Computed values

MnGe<sub>2</sub>I<sub>6</sub> (space group #162); r²SCAN+rVV10; incompressibility 18 GPa
pyrochlore ruthenate Ru<sub>2</sub>Eu<sub>2</sub>O<sub>7</sub>; r²SCAN; incompressibility 181 GPa
Be<sub>2</sub>Ta (space group #227); r²SCAN; incompressibility 174 GPa
V<sub>15</sub>TaP<sub>64</sub> (space group #5); r²SCAN; incompressibility 86 GPa
Sc4MgRh (space group F-43m); r²SCAN; incompressibility 69 GPa
RhNiMg<sub>4</sub> (space group #180); r²SCAN+rVV10; incompressibility 79 GPa
YRbSe<sub>2</sub> (space group #166); r²SCAN+rVV10; incompressibility 41 GPa
GaZnPS (space group #160); r²SCAN+rVV10; incompressibility 85 GPa